DFT results

formula	system	theory	remark	out-of-plane IR intensity per cell [km/mol]
Q³ α-cristobalite SiO2(101) surface (4.9 SiOH nm⁻²)	band of the O-H stretch of weakly hydrogen-bonded OH bonded to Si (one mode per cell) at the reacting site after the step O-SiMe3* + AlMe2(OiPr) → O-AlMe(OiPr)* + SiMe4 (earlier: SiMe3(NMe2) binds at O-H and loses NMe2 as HNMe2), cell area 1.6 nm²	PBEsol	not checked against measurements; the product may have lower forms	18